First-principles data

Li<sub>2</sub>PdIn [F-43m], monocrystalline with (001) top facet, current flow along [110], zero surface specularity by r²SCAN + a Boltzmann size-effect model (remark: not checked against measurements; its bulk resistivity comes from a calculation that missed its lab check) => ρ<sub>film</sub> (5 nm, 295 K) 18.3 μΩ-cm, ρ<sub>film</sub> (10 nm, 295 K) 13.4 μΩ-cm, ρ<sub>film</sub> (20 nm, 295 K) 10.8 μΩ-cm
outward diffusion of H at the Rh(111) surface, the most weakly bound atom of an adsorbed layer of 14.2 H atoms/nm² (8 per cell), with the others left on the surface, from its most stable site up to 2.15 Å deep to that on the surface by r²SCAN+rVV10 on rescaled rev-vdW-DF2 geometries (remark: not checked against measurements; the slab may have a lower magnetic state) => overall barrier height excluding zero-point energy 0.14 eV
gas-phase reaction Al(C2H5)2(acac) → AlH(C2H5)(acac) + C2H4, acac: acetylacetonate by RPBE//PBE0-D3(BJ) (remark: not checked against measurements) => reaction enthalpy at 298 K 94.9 kJ/mol
aqueous equilibrium [MoO2F2(OH)]⁻ + HF ⇌ [MoO2F3(H2O)]⁻ by DLPNO-CCSD(T)/CBS//B3LYP-D4 plus ωB97M-V/SMD solvation with no outer waters (remark: not checked against measurements, and ωB97M-V/SMD's mean absolute error on binding constants is 8.1 log units) => logarithm of the equilibrium constant (log_10 K) at 25 °C 5.9
diamond cubic Si [Fd-3m], Al on Si's site next to S on Si's site, charge 0, spin 1/2, about Cs symmetry, nucleus: Si with 4 Si at 2.35 to 2.36 Å, 5.78 Å from the atom with the most spin by PBEsol on HSE06 geometries (remark: the isotropic part lacks core polarization) => ²⁹Si a<sub>iso</sub> -27.8 MHz, axial component b of the ²⁹Si hyperfine tensor (A∥ = a + 2b) -1.04 MHz
Si-terminated C54 TiSi2(010) with one adsorbed O atom per cell, cut with its top layer 0.72 Å above the next (Ti) layer, 163 Å² surface cell, with a the shortest axis and c the longest by DFT-r2SCAN (remark: not checked against measurements; the bare face reconstructs in this cell) => k∥-conserving fraction of electron reflection 0.58, interband reflection fraction for electrons 0.41
gaseous Si(OMe)3(OAc), name: (acetato)trimethoxysilane by binary-encounter-Bethe (BEB) theory on Hartree-Fock orbitals with an ωB97M-V threshold (remark: not checked against measurements) => total EI cross section (100 eV) 21.1 Å², total EI cross section (200 eV) 17.7 Å², total EI cross section (500 eV) 10.9 Å², total EI cross section (1000 eV) 6.70 Å²
wz-Al<sub>0.83</sub>Sc<sub>0.17</sub>N with a cation-site Y concentration of 12.5%, unstressed single-domain crystal, disorder represented by a single Al<sub>34</sub>Sc<sub>8</sub>Y<sub>6</sub>N<sub>48</sub> quasirandom cell by DFT-r2SCAN (remark: not checked against measurements) => C11 290 GPa, C12 144 GPa, C13 124 GPa, C33 232 GPa, C44 96 GPa
the hcp Ru(0001) / 28.1 O atoms per nm² / hcp Ru(0001) junction, listed from the bottom up, close-packed rows parallel by DFT-r2SCAN (remark: an idealized interface; a lower structure may exist) => average Bader charge of O atoms in the interlayer -0.78 e, minimum O–Ru separation 1.96 Å
reaction Al(CH3CH(CH2)CH3)3* + TiCpCl3* → Al(CH3CH(CH2)CH3)3Cl* + TiCpCl2* on Al-terminated Al3Ti(110) by rev-vdW-DF2 (remark: this method missed its lab check; only an estimate, as no saddle converged) => transition-state energy relative to the separately adsorbed reactants 0.40 eV
bare TiN(100) surface, reaction [C2H3O2]* + Ru(dmbd)(CO)3 → [C2H3O2]Ru(dmbd)(CO)2* + CO (Ru(dmbd)(CO)3 = tricarbonyl(2,3-dimethylbutadiene)ruthenium) at a full inhibitor layer of acetic acid (bound by AcOH → C2H3O2* + ½ H2; 5.6 per nm²), A = 1.78 nm² per cell by rev-vdW-DF2//r²SCAN+rVV10 (remark: not checked against measurements; from a constrained structure, not a true saddle; its electronic state is in doubt) => activation energy from the adsorbed state 4.42 eV
dried a-SiO<sub>2</sub> with strained, exposed Si sites and 1.4 free OH/nm², reaction [C4H9S]* + MoCl5 → Cl* + [C4H9S]MoCl4 at a full inhibitor layer of butanethiol (bound by BuSH → C4H9S* + H*; 0.7 per nm²), A = 1.45 nm² per cell by optB88-vdW//r²SCAN+rVV10 (remark: not checked against measurements; one patch of a glass that a learned potential made; the slab has a lower form) => ΔE, separated reactants → adsorbed products -1.01 eV, overall energy change of reaction from isolated reactants to isolated products -0.19 eV
tetragonal PbTiO<sub>3</sub> [P4mm], point defect Na<sub>Ti</sub> by DD-RSH-CAM (remark: this charge state isn't settled) => shortest Na–O separation, defect charge -1 2.21 Å, Na displacement from the ideal lattice site, charge state -1 0.11 Å, shortest Na–O separation, defect charge -2 2.20 Å, Na displacement from the ideal lattice site, charge state -2 0.07 Å, shortest Na–O separation, defect charge -3 2.19 Å, Na displacement from the ideal lattice site, charge state -3 0.15 Å
WH<sub>2</sub>_ads on tungsten (110) by rev-vdW-DF2 (remark: this method missed its lab check) => formation energy relative to W(s) and H<sub>2</sub>(g) -0.16 eV
amorphous In-Zn oxide (In:Zn = 2:1), Zn atom (neighbours O at 1.98, 2.04, 2.06, 2.10 and 2.14 Å; nearest metal Zn at 2.85 Å; 2.65 Å from the defect) at interstitial H (charge +1; as a hydroxyl; nearest metals In at 2.6 Å, In at 2.6 Å, Zn at 2.7 Å, Zn at 2.8 Å and Zn at 3.0 Å) by HSE06 ΔSCF on r²SCAN geometries (remark: not checked against measurements; a learned potential made the glass; includes a lasting rearrangement of the glass; without the cell's charged background, about 0.2 eV higher per unit of positive charge) => ΔE<sub>B</sub>(Zn 2p) with respect to the pristine-film Zn average -0.05 eV
CCHCHCO* → CHCHC* + CO* on Ir(211) by optB88-vdW//rev-vdW-DF2 (remark: the same calculation in rev-vdW-DF2 missed its lab check) => forward activation barrier from the adsorbed reactant 0.41 eV
wurtzite AlN with In on 16.7% of the cation sites, (0001) film at -3% biaxial strain, one quasi-random Al40In8N48 cell by r²SCAN+rVV10 => mean atomic charge of Al from Bader analysis 2.50 e, mean atomic charge of In from Bader analysis 1.55 e, mean atomic charge of N from Bader analysis -2.34 e
InGaZnO<sub>4</sub> with an amorphous structure, O atom (bonded to 1 In, 1 Ga and 1 Zn; 2.95 Å from the defect) at an O vacancy holding one H (charge +1; as H on metal; the missing O was bonded to 1 In, 1 Ga and 2 Zn; nearest metals Ga at 1.9 Å, Zn at 2.3 Å, Zn at 2.4 Å, In at 2.5 Å and Zn at 3.2 Å) by HSE06 on r²SCAN geometries (remark: such values missed their lab check; a learned potential made the glass) => ¹⁷O QCC (C_Q) 5.63 MHz
gas-phase dissociative ionization e⁻ + VO(OiPr)3 → VO(OiPr)2⁺ + OiPr + 2 e⁻ by ωB97M-V//ωB97X-D3(BJ) (remark: not checked against measurements) => thermochemical threshold at 0 K 11.52 eV
orthorhombic ZrO<sub>2</sub> (Pca21, No. 29) with 6.25% of its cations replaced by Sr, one (001) cation plane being filled before the adjacent one is started, and 3.12% of its O sites left vacant to balance the charge, Zr<sub>30</sub>Sr<sub>2</sub>O<sub>62</sub> cell at its equilibrium lattice parameters by DFT-r2SCAN => direction-averaged clamped-strain static permittivity 28.0, ε<sub>11</sub>^S (static, a = long axis) 23.5, strain-clamped static dielectric constant ε<sub>bb</sub> 28.2, polar-axis (c) static dielectric constant, strain-clamped 32.5
calcium-doped Hf<sub>0.5</sub>Zr<sub>0.5</sub>O<sub>2</sub> in the polar Pca2_1 phase, Ca on 3.12% of cation sites with compensating V_O on 1.56% of O sites, Zr<sub>16</sub>Hf<sub>15</sub>CaO<sub>63</sub> SQS supercell, one configuration, matched to the polar phase's (111) plane at -3% biaxial strain, own lowest-energy orientation by r²SCAN+rVV10 => Ca effective coordination number 6.1, d<sub>mean</sub>(Ca), bond length 2.279 Å, Hf effective coordination number 6.6, d<sub>mean</sub>(Hf), bond length 2.107 Å, Zr effective coordination number 6.7, d<sub>mean</sub>(Zr), bond length 2.122 Å
interfacial Th in the Ir(111)/SiO<sub>2</sub>(0001) coincidence interface (crystalline SiO<sub>2</sub>, α-quartz structure, O-terminated), ground-state solute site, one solute per 0.83 nm² of interface, lattice-matched at 13:4 surface cells with a 13.9° twist, SiO<sub>2</sub> strained by -0.4% and -0.4% by DFT-r2SCAN (remark: an idealized interface, with no sites tried inside the SiO2; the partner has distorted) => distance between the thorium solute and its closest oxygen neighbor 2.30 Å, distance between the thorium solute and its closest silicon neighbor 2.94 Å, distance between the thorium solute and its closest iridium neighbor 3.04 Å, Th solute charge from Bader analysis 2.48 e, Th solute Voronoi volume 16.4 Å³
BPSG oxide with atomic ratios B/Si = 3/14 and P/Si = 2/14 (simulation cell Si<sub>28</sub>B<sub>6</sub>P<sub>4</sub>O<sub>75</sub>), reaction P-O + H2O → P-OH + H-O of one molecule with one P-O bond, at the transition state for a representative 1.56 Å P–O bond, attacked P coordinated by 4 O, leaving O by 1 P and 1 Si at 151° to the bond by r²SCAN+rVV10 (remark: the glass is a bond-switching model; other bonds change too; the highest of 2 saddles; the H passes by way of another atom; a higher saddle may lie on the way) => Bader charge on the attacked P atom 3.71 e, Bader effective charge of the departing O atom -1.59 e, net Bader charge on the reacting molecule's O -1.26 e, net atomic charge of the transferred H from Bader analysis 0.64 e
gaseous RuH(PF3)⁺, triplet, cation of: hydrido(trifluorophosphine)ruthenium by ωB97X-D3(BJ) => Hirshfeld atomic charge of Ru 0.69 e, Hirshfeld atomic charge of H 0.00 e, Hirshfeld charge of the trifluorophosphine ligand 0.31 e, Hirshfeld N<sub>α</sub> − N<sub>β</sub> for the Ru atom 1.97, Hirshfeld N<sub>α</sub> − N<sub>β</sub> for the H atom 0.01, Hirshfeld spin population on the trifluorophosphine ligand 0.02
beta-Ga<sub>2</sub>O<sub>3</sub> [C2/m], point defect Al<sub>Ga</sub>, tetrahedral Ga site, neutral, 1e20 defects/cm³, axes b < c < a by PBEsol (partly with r²SCAN force constants) + T-matrix and Boltzmann transport (remark: the same calculation in r2SCAN missed its lab check) => κ<sub>L</sub> along a at 300 K 12.3 W/m·K, κ<sub>L</sub> along b at 300 K 20.3 W/m·K, κ<sub>lat</sub> normal to the ab plane at 300 K 16.1 W/m·K
Si–N bond cleavage by F⁻ in the silicon nitride cluster model Si(NH<sub>2</sub>)<sub>2</sub>F-NHSiH<sub>3</sub> in aqueous solution, with 4 extra explicit water molecules and 1 M etchant, via an associative route other than the lowest route identified by r²SCAN-D4/SMD//B3LYP-D4 (remark: this method missed its lab check; ωB97M-V's Si-N barriers are far below those from measured etch rates) => maximum Gibbs energy rise from the reactants or any minimum to a later transition state at 25 °C 74.6 kJ/mol
CHNH<sub>2</sub>_ad → CNH<sub>2</sub>_ad + H_ad on δ-Ni<sub>2</sub>Si (100) (Ni-terminated, axes b < a < c) by r²SCAN+rVV10//rev-vdW-DF2 (remark: not checked against measurements) => ΔE<sub>rxn</sub> (species adsorbed separately) 0.31 eV
wz-GaN with a cation-site Y concentration of 8.33%, (0001) epitaxial film, +1% biaxial strain, alloy modeled by one Ga<sub>44</sub>Y<sub>4</sub>N<sub>48</sub> SQS, polarization reversal of 48 formula units along the lowest path found without constraints by r²SCAN+rVV10 (remark: not checked against measurements) => switching barrier E<sub>b</sub> 96.0 meV per formula unit
ScCuSi [Pnma], r2SCAN cell and atomic positions, with c > a > b by DFT-PBEsol => ballistic-limit conductance per cross-sectional area, current crossing the (001) plane 0.280 ×10¹⁵ S/m², ballistic-limit conductance per cross-sectional area, current crossing the (100) plane 0.181 ×10¹⁵ S/m², ballistic-limit conductance per cross-sectional area, current crossing the (010) plane 0.277 ×10¹⁵ S/m², ballistic-limit conductance per cross-sectional area, current crossing the (110) plane 0.259 ×10¹⁵ S/m², ballistic-limit conductance per cross-sectional area, current crossing the (101) plane 0.240 ×10¹⁵ S/m², ballistic-limit conductance per cross-sectional area, current crossing the (011) plane 0.273 ×10¹⁵ S/m²
YB<sub>2</sub>C<sub>2</sub> [P4/mbm], at the r2SCAN equilibrium geometry by DFT-HSE06 => resistivity–mean free path product for transport along a, constant-λ approximation 15.2 ×10⁻¹⁶ Ω m², product of bulk resistivity and electron mean free path for current along c, with constant mean free path 14.0 ×10⁻¹⁶ Ω m², resistivity scaling figure of merit ρλ (constant-λ approximation, from orientation-averaged σ) 14.8 ×10⁻¹⁶ Ω m²
Mg-doped, O-deficient tetragonal Hf<sub>0.5</sub>Zr<sub>0.5</sub>O<sub>2</sub> (P42/nmc) with Mg on 6.25% of cation sites and compensating vacancies on 3.12% of O sites, Hf<sub>15</sub>Zr<sub>15</sub>Mg<sub>2</sub>O<sub>62</sub> SQS supercell, one configuration, matched to the polar phase's (001) plane at 0% biaxial strain, own lowest-energy orientation by DFT-r2SCAN (remark: the same calculation in r2SCAN+rVV10 missed its lab check; the tetragonal cell is distorted, and is tetragonal only on average) => direction-averaged clamped-strain static permittivity 32.9, static ε<sub>zz</sub> at fixed strain, z along the film normal and the fourfold axis normal to z 36.7, lowest eigenvalue of the clamped static dielectric tensor 20.4, intermediate principal component of the static permittivity tensor (clamped) 36.3, maximum principal static dielectric constant, strain-clamped 42.0
diamond (C), point defect Ir<sub>C</sub>, q = +1, no scattering by free electrons or holes by PBEsol (partly with r²SCAN force constants) + T-matrix and Boltzmann transport (remark: the same calculation in r2SCAN missed its lab check on dopants that give free carriers; from a small supercell, whose images affect the defect strongly) => defect density required to reduce the lattice thermal conductivity by 10% at 300 K 1.3e+18 per cm³, defect density required to reduce the lattice thermal conductivity by 50% at 300 K 2e+19 per cm³